First-principles data

WN in Pnma; optB86b-vdW; mean density of states in a window of roughly ±0.2 eV centred on EF 0.418 states/eV per atom; energy relative to the Cm phase 139.8 meV per atom